DFT results

1. freestanding HfO₂ membrane with (100) faces and 6 cation layers, derived from the polar oIII polymorph (Pca2_1), polar axis: c, biaxial strain: -1.5%, adsorbates: none: r²SCAN+rVV10 (remark: not checked against measurements) in-plane normal stress of the equally strained bulk along the 4.94 Å lattice vector (positive in tension) -6.67 GPa, yy component of the bulk stress tensor at equal strain (x along the 4.94 Å cell vector, z along the film normal, positive for tension) -6.82 GPa, σ12 magnitude for bulk material strained to match the film (axis 1 along the 4.94 Å cell edge, axis 2 in-plane) 0.02 GPa, surface stress along the 4.94 Å cell edge (tensile positive) 1.12 N/m, surface stress f⊥ (perpendicular to the 4.94 Å cell edge, positive for tension) 0.78 N/m, absolute shear surface stress along the 4.94 Å lattice vector 5.57 N/m